1. Pb5Sn3S4Se4 in Pmm2, In substituting for Sn (site 3 of 3), 1 in 6: HSE computed ε(lowest unoccupied) − ε(highest occupied) 0.000 eV
2. Hf5MoRu4 in P4/mmm: HSE (remark: doubtful: it includes the strain energy of another functional's geometry) heat of formation -0.79 eV/atom
3. fergusonite LaNbO4, palladium atom occupying a niobium lattice site (Pd(Nb)), sublattice concentration 1/4: optB86b-vdW total magnetic moment per cell 1 μB, largest atomic spin magnetic moment 0.307 μB
4. CaAgSb(010) surface in Pnma, d_slab = 9.1 Å: TASK EA 2.41 eV
5. Ca4Ru4BC3 in I4mm: r²SCAN D(E) averaged from about 0.4 eV below to about 0.4 eV above EF 0.484 states/eV per atom, modulus of rigidity (Hill average) 38.82 GPa, aggregate Young's modulus Y (VRH) 95.82 GPa, E_mix (ref. CaRuB and CaRuC, both P4/nmm) -10.56 meV/atom, longitudinal sound velocity vl (polycrystalline) 5.050 km/s, speed of sound (shear waves, polycrystal) 2.975 km/s
6. CoPt4Ni3Si4 in Pm: optB88-vdW D(E) averaged from about 0.4 eV below to about 0.4 eV above EF 0.310 states/eV per atom
7. Ti5CuSb3 in P63/mcm, germanium atom occupying an antimony lattice site (Ge(Sb)), sublattice concentration 1/12: r²SCAN+SOC D(E) averaged from about 0.4 eV below to about 0.4 eV above EF 0.696 states/eV per atom
8. ScAsTe, film, in (010) orientation,, ~8 Å thick, indexed on the ordered crystal's axes, outermost As replaced by Bi: HSEsol computed energy band gap 0.00 eV
9. Pb6S2SeTe3(010) surface in C2/m, d_slab = 6.6 Å: r²SCAN+rVV10 γ_surf 0.67 J/m2
10. NbRhPtCu(100) surface in I-4m2, d_slab = 5.9 Å: r²SCAN+D3(BJ)+SOC D(E) averaged from about 0.2 eV below to about 0.2 eV above EF 1.039 states/eV per atom
11. SrAl2S4 in Cccm, tin atom occupying an aluminum lattice site (Sn(Al)), sublattice concentration 1/12: GGA-PBEsol substitutional energy 2.93 eV
12. V3Cu(010) surface in Cmmm, d_slab = 9.7 Å: DFT-LDA work function φ 4.66 eV
13. Sc3Cu4Ge4 in Immm, lithium atom occupying a copper lattice site (Li(Cu)), dopant: Li, 25%: HISS D(E) averaged from about 0.4 eV below to about 0.4 eV above EF 0.172 states/eV per atom
14. ZrTi4NbN6 in P2/m, neutral titanium vacancy (V(Ti)) (site 1 of 2), 24-atom simulation cell, with respect to the elemental phases: vdW-DF-cx (remark: doubtful: it includes the strain energy of another functional's geometry) energy of formation 3.34 eV
15. Sr6RhSb2(10-10) surface in P-62m, d_slab = 22.5 Å: r²SCAN work function φ 2.39 eV
16. Ba2AuInO4 in P4/mmm, neutral barium vacancy (V(Ba)), 32-atom simulation cell, with respect to the elemental phases: DFT-LDA (remark: doubtful: it includes the strain energy of another functional's geometry) energy of formation 7.27 eV
17. Nb2GaN in P63/mmc: optPBE-vdW computed energy band gap 0.00 eV
18. TiMoNi2Al4 in Pmm2, W substituting for Mo, 1 in 4: DFT-LDA D(E) averaged from about 0.4 eV below to about 0.4 eV above EF 0.676 states/eV per atom
19. Y2Pd3PtGe4 in C222, nickel atom occupying a palladium lattice site (Ni(Pd)) (5-fold site), sublattice concentration 1/9: r²SCAN lattice constant a 5.954 angstrom, b 5.986 angstrom, length of lattice vector c 10.14 angstrom, average distance from the dopant site to its 5 nearest neighbors 2.343 angstrom, change in average atomic volume -1.316 %
20. NbWSSe3 in Pmn21, nanosheet, 2-layer slab: r²SCAN+D3(BJ) mean nearest-neighbour distance 2.476 angstrom, thickness d from the bottommost to the topmost atom 9.736 angstrom, average interlayer spacing 6.365 angstrom
21. CaZnAs(010) surface in C2/m, d_slab = 10.5 Å: GGA-PBEsol ionization energy 3.49 eV
22. A15 V3Au in Pm-3n, Na substituting for Au, 1 in 8: M11-L D(E) averaged from about 0.4 eV below to about 0.4 eV above EF 1.353 states/eV per atom
23. CuTa2O6 in Imm2: N12 largest atomic spin magnetic moment 0.524 μB
24. In2PbF4 in I4/mmm, sheet, 2 layers: r²SCAN+rVV10 energy of cleavage 0.47 J/m2